GGA-PBEsol run on NaZnP in P6_3/mmc finished: aggregate shear-wave velocity VS = 3.004 km/s, elastic Debye temperature θD = 366.6 K
r²SCAN run on AlZn3 in R-3m, -1.5% (0001) biaxial strain (remark: doubtful: the k-mesh, or the interpolation on it, may be too coarse) finished: strain perpendicular to the (0001) plane = 2.814 %
LDA run on ordered Si0.5Ge0.5 in P6_3/mmc finished: mean atomic volume = 17.3 Å³ per atom
r2SCAN+SOC run on Ag2Zn3Al3 in R32 finished: mean atomic volume = 15.8 Å³ per atom
LDA run on LiH in R3m finished: calculated minimum direct energy gap = 2.912 eV
r²SCAN run on CsRb3Na4Se2Te2 in I4mm finished: εs = 8.1
PET-MAD-S 1.6 (machine-learned potential) run on CsRhS2 in R-3m (remark: without LO-TO splitting) finished: highest Γ-point phonon frequency = 316 1/cm
GW (G0W0@HSE06) run on PbCdBr2I2 in C2/m, +1.12% [010]/[001] shear strain finished: calculated minimum direct energy gap = 4.278 eV
GGA-PBEsol run on titanite-type CaSi2O5 in C2/c (remark: without LO-TO splitting) finished: highest Γ-point phonon frequency = 998 1/cm
r²SCAN run on TaVTi4Ga2 in I4/mmm, -1% (001) biaxial strain finished: strain perpendicular to the (001) plane = 1.582 %
r²SCAN run on ZnMnO3 in R-3 finished: lattice parameter a = 4.947 angstrom, unit-cell parameter c = 13.76 angstrom, density ρ = 5.751 g/cm3, average nearest-neighbor distance ⟨dNN⟩ = 1.907 angstrom [lab value: a = 4.965, c = 13.8 Å (ilmenite, 298 K)]
LDA run on NbCo2Zn in Fm-3m, +2.4% (001) biaxial strain (remark: doubtful) finished: mean atomic volume = 12.2 Å³ per atom